## orthorhombic Mg1 Se4 Te1 Zn4 (Imm2), (0 1 0) surface, 8.2 Å thick layer
r2SCAN+D3(BJ)-ATM results
E_vac − E_CBM: 3.57 eV